Simulation summary

PBEsol gives InBiCa2S5 in Cmc2_1 an effective mass of electrons of 0.27 m0.
MS-B86bl gives CrTi2CN2 in Fmm2 (remark: doubtful: it includes the strain energy of another functional's geometry) a ΔHf of -1.04 eV atom⁻¹.